Within DFT (r2SCAN), EuAs2O4 (space group Aea2, #41) is found to have a formation energy per atom of -1.93 eV per atom.

Within DFT (r2SCAN), Co$_2$IrPd$_2$ (space group P$\bar{6}$m2, No. 187) is found to have a formation energy per atom of 0.03 eV per atom.